crystal & case & method & remark & transition-state Si–C distance (reacting atoms) [Å] & transition-state Al–O distance (reacting atoms) [Å] & transition-state Si–O distance (reacting atoms) [Å] & transition-state Al–C distance (reacting atoms) [Å] \\
\hline
a-SiO2 with a surface OH coverage of 4.1 per nm² & reaction O-[C4H12NSi]* + AlMe2(OiPr) → O-AlMe(OiPr)* + [C4H12NSi]Me (AlMe2(OiPr) = isopropoxodimethylaluminium) at a full inhibitor layer of bis(dimethylamino)dimethylsilane (bound by SiMe2(NMe2)2 + H* → SiC4H12N* + C2H7N; 2.1 per nm²), less one molecule per cell,, 1.45 nm² cell & r2SCAN+rVV10 & one patch of a glass that a learned potential made; the reference layer relaxed to a lower form; the slab has a lower form & 2.13 & 1.91 & 1.93 & 2.28 \\
a-Al2O3 with a surface OH coverage of 7.2 per nm² & reaction O-[C4H12NSi]* + AlMe2(OiPr) → O-AlMe(OiPr)* + [C4H12NSi]Me (AlMe2(OiPr) = isopropoxodimethylaluminium) at a full inhibitor layer of bis(dimethylamino)dimethylsilane (bound by SiMe2(NMe2)2 + H* → SiC4H12N* + C2H7N; 1.8 per nm²), 1.11 nm² cell & r2SCAN+rVV10 & one patch of a glass that a learned potential made; the slab has a lower form & 2.11 & 1.95 & 1.77 & 2.29 \\